First-principles data

## Ru substituted on the Co sublattice at the Si-terminated CoSi₂(111) ‖ Ta-terminated WC-type TaN(0001) coincidence interface, solute at the most open of the Co sites, 0.86 nm² of interface per solute, matching 7:12 surface unit cells, rotated 10.9°, TaN at -2.2% and -2.2% strain
DFT-r2SCAN results
remark: not checked against measurements; an idealized interface, with no sites tried inside the TaN
E_seg relative to a substitutional site in bulk CoSi₂ (negative if bound): -1.07 eV